Calculated properties

According to HLE16, Li₂BeSi (space group #216) has an average electron effective mass of 0.41 m₀.
According to rVV10, TiPt₂Se₆ (space group #164) (external pressure of 6 GPa) has an average DOS within approximately ±0.2 eV of the Fermi level of 0.304 states/eV per atom.
At the PBEsol level, TiNbSi₂As₂ (space group #99) (remark: without LO-TO splitting) shows a maximum zone-center phonon frequency (no LO-TO splitting) of 425 cm^-1.
According to r2SCAN, NaRhTe2 (space group R-3m) has a directionally averaged hole effective mass (harmonic mean) of 0.622 m₀.
At the mBEEF level, HfAuAl (space group #38) shows a calculated bandgap of 0.00 eV.
According to r2SCAN, MgZnZr2Bi2 (space group Imma) has a formation enthalpy of -0.37 eV/atom.
According to r2SCAN, Rb₄IrO₄ (space group #12) has a first-shell ⟨d⟩ at the Rb site of 2.883 Å.
At the r2SCAN level, Cd₃HgTe₄ (space group #160) (external pressure of 2 GPa) shows a lowest zone-center optical phonon frequency (negative if imaginary) of 17.40 cm^-1.